Calculated properties

compound; space group; system; functional; remark; result
Sn5S6 (010); No. 12; slab thickness = 16.9 Å; optB86b-vdW; -; ionization energy 5.02 eV
hafnium monoboride (HfB); No. 63; (001)-oriented surface, slab thickness = 11.2 Å; optB86b-vdW; -; D(E) averaged from about 0.2 eV below to about 0.2 eV above E_F 0.594 states/eV per atom
Pd4W; No. 87; -; DFT-r2SCAN; -; "a 6.215 angstrom; length of lattice vector c 3.831 angstrom; mass density 13.68 g/cm3; mean NN distance 2.714 angstrom; minimum distance between any two atoms 2.712 angstrom"
LaIrSn3; I4mm; -; optPBE-vdW; doubtful: it includes the strain energy of another functional's geometry; formation energy from the elements -0.54 eV atom⁻¹
NiFe2Mn; No. 187; -; DFT-PBEsol; doubtful; "D(E) averaged from about 0.4 eV below to about 0.4 eV above E_F 1.257 states/eV per atom; spin polarization around the Fermi energy -13.28 %; highest spin moment of any atom 0.883 Bohr magnetons"
SnNiNb; No. 194; Zn substitutional on Sn, 1-in-12 replacement; DFT-HSE06; -; substitution energy 0.38 eV
In2Au3Pt (100); No. 12; slab thickness = 6.3 Å; DFT (LDA); -; D(E) averaged from about 0.2 eV below to about 0.2 eV above E_F 0.319 states/eV per atom
Cr4N (010); No. 43; slab thickness = 6.9 Å; DFT-HSE06; -; D(E) averaged from about 0.2 eV below to about 0.2 eV above E_F 0.496 states/eV per atom
Ga3Co4Mn; No. 47; neutral Ga vacancy defect (8-fold site), supercell size: 32 atoms, reference: pure elements; DFT-PBEsol; -; formation energy 2.37 eV
HfGeTe (100); No. 129; slab thickness = 9.6 Å; rev-vdW-DF2; -; D(E) averaged from about 0.2 eV below to about 0.2 eV above E_F 0.327 states/eV per atom
TiCoScSi2; No. 12; -; MACE-MPA-0 (machine-learned potential); -; atomic volume 14.8 A^3/atom
IrRuSrSi2 (100); No. 119; slab thickness = 6.2 Å; HSEsol; -; D(E) averaged from about 0.2 eV below to about 0.2 eV above E_F 0.302 states/eV per atom